First-principles data

Calculations on the Mg–H complex (Mg_Al–Hᵢ) in α-Al₂O₃ (+2 charge state, S = 1, near-C1 symmetry) with hybrid DFT (HSE06) yield a summed spin population Σρ(Al) of -0.04 electrons, a summed spin population Σρ(H) of 0.00 electrons, a summed spin population Σρ(Mg) of 0.00 electrons and a summed spin population Σρ(O) of 2.04 electrons.